First-principles data

[r2SCAN+rVV10] orthorhombic BaGd2S4 (barium gadolinium sulfide) [Pnma]: average second-order on-site IFC of Ba atoms = 76 N/m, average second-order on-site IFC of Gd atoms = 134 N/m, average second-order on-site IFC of S atoms = 96 N/m
[r²SCAN] orthorhombic Zr4SiN2 [Cmcm]: average second-order on-site IFC of Zr atoms = 212 N/m, average second-order on-site IFC of Si atoms = 171 N/m, average second-order on-site IFC of N atoms = 168 N/m